## TlHgCl3 in Pnma, #62
r2SCAN results
formation energy: -0.98 eV per atom

## orthorhombic FeSi2
HSEsol results
calculated band gap: 1.64 eV
measured: band gap = 0.87 eV (β, pseudo-direct, approximate)